an antiparallel bilayer of MgCl2 on PtSe2 in AbC BaC stacking, sites lettered from the bottom, anions in capitals, strained to a common lattice / optB86b-vdW (remark: not checked against measurements) / absolute VBM position (referenced to the vacuum above): -5.581 eV / EC − E_vac,top: -4.284 eV
bare (0001) face of beta-Si₃N₄, surface Si atom (bonded to 3 N, and to Mo of the adsorbate; 0.1 Å below the adsorbate-free surface's top heavy atom) beside reacted Mo(CO)6 (split into C5MoO5 (on N and Si) and CO (on N and Si)), at a coverage of 0.67/nm² / HSE06 ΔSCF on r2SCAN+rVV10 geometries (remark: its lab check passed, but had no case like this; the surface is metastable, as it has a lower form; other products may be lower) / binding energy Eb of the silicon 2p3/2 level with respect to the vacuum level of the surface without adsorbates (calibrated to one measured line): 106.32 eV / EB(Si 2p3/2) − EB(substrate Si 2p3/2): -0.49 eV